Simulation summary

According to LAK ΔSCF on r²SCAN geometries, a Ga atom (neighbours O at 1.81, 1.83, 1.86 and 1.97 Å; nearest metal Zn at 2.87 Å) in a-InGaZnO₄ model prepared by cooling at 3 K/ps (melt-quench model no. 2, without defects) (remark: not checked against measurements; a learned potential made the glass) has a gallium 2p core-level binding energy minus its mean value in the film without defects of -0.13 eV.